| formula | space group | system | method | remark | ħω_min of the three O normal modes (frozen host) [meV] | intermediate ħω of the three localized O modes in a rigid host lattice [meV] | highest vibrational mode energy ħω of O (host atoms fixed) [meV] |
|---|---|---|---|---|---|---|---|
| TiC | Fm-3m | O trapped at a vacancy of Ti, O next to 5 Ti and 2 C, host C displaced off the lattice sites | r2SCAN meta-GGA | - | 51 | 51 | 61 |
| hexagonal tantalum diboride | P6/mmm | one O atom captured by the Ta monovacancy, O next to 2 B | r2SCAN meta-GGA | the real crystal is probably full of vacancies, unlike this ideal one | 62 | 83 | 88 |
| hexagonal tantalum disilicide | P6<sub>2</sub>22 | O<sub>i</sub> center, most stable site, O next to 2 Si | r2SCAN meta-GGA | - | 33 | 41 | 97 |